First-principles data

crystal & case & theory & restoring force F acting on the recoiling Sr atom at 102.47 fs [eV/Å] & restoring force F acting on the recoiling Sr atom at 132.47 fs [eV/Å] & restoring force F acting on the recoiling Sr atom at 171.47 fs [eV/Å] \\
\hline
bare tetragonal SrTiO3(001), SrO-ended & recoil ejection of Sr from the surface, kick along the outward normal to the Sr atom, which has 8 Sr-O bonds to the surface and lies 0.19 Å below the highest atom, 1.21 nm² cell at 0 K, one trajectory after a recoil of 11.77 eV & r²SCAN molecular dynamics & 1.39 & 0.98 & 0.41 \\